crystal; symmetry; case; theory; remark; isotropic hyperfine coupling constant of ⁶⁷Zn [MHz]; Zn-67 anisotropic HFCC A_dip (A∥ = A_iso + 2A_dip) [MHz]
AlN; -; complex of a Li substitutional on Al and a Zn substitutional on Al, charge 0, spin 3/2, about Cs symmetry, nucleus: Zn with 4 N at 1.98 to 2.04 Å, part of the defect, 3.78 Å from the atom with the most spin; DD-PBE0 on HSE06 geometries; the isotropic part lacks core polarization; -11.1; 2.28
ZnO; -; Tc substitutional on Zn, charge +1, spin 2, about Cs symmetry, nucleus: Zn with 4 O at 1.95 to 1.96 Å, 3.41 Å from the atom with the most spin, mean of 2 alike; DD-PBE0 on HSE06 geometries; the isotropic part lacks core polarization; 2.95; 0.25
3C-SiC; F-43m; Zn on Si's site, 3C polytype, charge +1, spin 3/2, about Td symmetry, nucleus: Zn with 4 C at 2.07 Å, part of the defect, 2.07 Å from the atom with the most spin; HSE06; the isotropic part lacks core polarization; -50.8; 0.00
InGaZnO4; #10; complex of a W substitutional on In and a Zn antisite on the Ga site, Ga and Zn ordered in rows, charge 0, spin 1, on the In site with 6 O at a mean 2.19 Å, about Cs symmetry, nucleus: Zn with 4 O at 1.93 to 2.05 Å, 3.56 Å from the atom with the most spin, mean of 2 alike; HSE06; "sensitive to the k-mesh; the isotropic part lacks core polarization"; 2.68; 0.18
wurtzite GaN; P63mc; Al on Ga's site next to Zn on Ga's site, charge 0, spin 1/2, about C1 symmetry, nucleus: Zn with 4 N at 1.98 to 2.24 Å, part of the defect, 2.24 Å from the atom with the most spin; DD-PBE0 on HSE06 geometries; the isotropic part lacks core polarization; -43.0; 6.84
bixbyite In2O3; Ia-3; Si on In's site next to Zn on In's site, charge +1, spin 1/2, on the In site with 6 O at a mean 2.19 Å and the In site with 6 O at a mean 2.19 Å, about C1 symmetry, nucleus: Zn with 5 O at 2.03 to 2.21 Å, part of the defect, 4.54 Å from the atom with the most spin; HSE06; "a lower, rearranged state exists; the isotropic part lacks core polarization"; -0.67; 0.11